Q: What does PBEsol+D3(BJ) give for Ba3BiAsS8 [P3m1] (remark: doubtful: the cell and its end members may not have kept one structure)?
A: The energy of mixing from Ba3As2S8 and Ba3Bi2S8 in the P-3m1 structure is 11.09 meV/atom.